First-principles data

According to r²SCAN-D4/SMD//B3LYP-D4, the aqueous cleavage of the Si-O bond of a SiF-O corner of the Si4O6 cage, with H on the other corners (cluster model of SiO2), by H3PO4 (3 further explicit waters, etchant at 1 mol/L, associative path) (remark: this method missed its lab check) has a Gibbs energy of the first intermediate relative to the separated reactants (adduct, 25 °C) of 10.1 kJ/mol.

According to ωB97M-V/C-PCM//B3LYP-D4, the aqueous oxidation of the Ge-S bond of GeH2(OH)-SGeH3 (a cluster model of GeS2) by H2O2 (3 further explicit waters, etchant at 1 mol/L, multistep oxidation) (remark: this method missed its lab check) has a Gibbs energy of the first intermediate relative to the separated reactants (with the bond whole after the oxidant has split, 25 °C) of -38.4 kJ/mol, a Gibbs energy of the second transition state relative to the separated reactants (2 H transfers, 25 °C) of -44.6 kJ/mol and a Gibbs energy of the fourth transition state relative to the separated reactants (Ge-S breaks and H transfer, 25 °C) of -89.9 kJ/mol.

According to PBE0-D3(BJ)/SMD//B3LYP-D4, the aqueous-phase oxidation of In(OH)2(H2O)-AsH2 (a model cluster for InAs) with Cl2 at the In-As bond (3 further explicit waters, etchant at 1 mol/L, multistep oxidation) (remark: this method missed its lab check; includes the metal's uptake of water; the metal may hold too few waters) has a Gibbs energy of the first intermediate relative to the separated reactants (with the bond whole and a new group other than water on the metal after the oxidant has split, 25 °C) of -246.4 kJ/mol and a Gibbs energy of the second intermediate relative to the separated reactants (with the bond whole and a new group other than water on the metal after the oxidant has split, 25 °C) of -242.1 kJ/mol.

At the r²SCAN-D4/SMD//B3LYP-D4 level, the Si(SiH3)(SnH3)(OH)-SiH3/HF2⁻ etch reaction (SiGeSn cluster model, Si-Si bond breaking, aqueous) (3 further explicit waters, etchant at 1 mol/L, associative path) (remark: this method missed its lab check) shows a Gibbs energy of the first intermediate relative to the separated reactants (adduct, 25 °C) of 20.7 kJ/mol, a Gibbs energy of the second intermediate relative to the separated reactants (with the bond broken and a new group on the center, 25 °C) of 68.5 kJ/mol and a Gibbs energy of the third transition state relative to the separated reactants (H transfer, 25 °C) of 65.3 kJ/mol.

According to ωB97M-V/SMD//B3LYP-D4, the aqueous reaction Al(OH)2(H2O)-OSi(OH)3 + NH3 (Al–O cleavage, Al silicate cluster model) (3 further explicit waters, etchant at 1 mol/L, a path on which the metal first binds the new group) (remark: this method missed its lab check; includes the metal's uptake of water; the metal may hold too few waters; forms with a further bridge, which can be much lower, were left out) has a Gibbs energy of the first intermediate relative to the separated reactants (with the bond whole and a new group other than water on the metal, 25 °C) of -19.5 kJ/mol.

At the r²SCAN-D4/SMD//B3LYP-D4 level, Si–O bond cleavage in SiF3-OSiH3 (SiO2 cluster model) by HF with H3PO4 in aqueous solution (3 further explicit waters, etchant at 1 mol/L, its parts already together, associative path) (remark: this method missed its lab check) shows a Gibbs energy of the first intermediate relative to the separated reactants (adduct, 25 °C) of -8.8 kJ/mol.

At the ωB97M-V/SMD//B3LYP-D4 level, Ge–O bond cleavage in GeF3-OSiH3 (a cluster model of SiGe oxide) by HF in aqueous solution (3 further explicit waters, etchant at 1 mol/L, associative path) (remark: this method missed its lab check) shows a Gibbs energy of the first intermediate relative to the separated reactants (adduct, 25 °C) of -26.3 kJ/mol and a Gibbs energy of the second transition state relative to the separated reactants (Ge-O forms and H transfer, 25 °C) of -17.1 kJ/mol.

According to LC-ωPBE-D3(BJ)/SMD//B3LYP-D4, the cleavage of the Si–N bond of the silicon nitride cluster model SiF3-NHSiH3 by H3PO4 in aqueous solution (3 further explicit waters, etchant at 1 mol/L, associative path) (remark: this method missed its lab check) has a Gibbs energy of the first intermediate relative to the separated reactants (adduct, 25 °C) of 7.7 kJ/mol.

At the r²SCAN-D4/SMD//B3LYP-D4 level, the reaction of H3PO4 with Si(GeH3)(OH)2–GeH3 (model compound for SiGe) that cleaves the Si–Ge linkage in aqueous solution (3 further explicit waters, etchant at 1 mol/L, associative path) (remark: this method missed its lab check) shows a Gibbs energy of the first intermediate relative to the separated reactants (adduct, 25 °C) of 46.2 kJ/mol.

At the PBE0-D3(BJ)/SMD//B3LYP-D4 level, HF2⁻ attack on a Ge(OH)3-OGe(OH)3 cluster representing GeO2 with Ge–O bond rupture in aqueous medium (3 further explicit waters, etchant at 1 mol/L, associative path) (remark: this method missed its lab check) shows a Gibbs energy of the first intermediate relative to the separated reactants (adduct, 25 °C) of 1.4 kJ/mol.